Computed values

| Compound | Space group | System | Theory | Result |
|---|---|---|---|---|
| SrLu$_2$Se$_4$ | Pnma | elements: metals | DFT-r2SCAN | energy cost of the most favourable interchange of two atoms of different species 1.73 eV |
| BaAg$_2$GeS$_4$ | I-42m | gap: HSE06, wavelength: 589, thickness: 500 | an independent-particle absorption spectrum (r²SCAN, shifted to HSE06's gap) | computed absorption onset relative to the band gap 1.20 eV; n at 589 nm 2.54; birefringence at 589 nm 0.205 |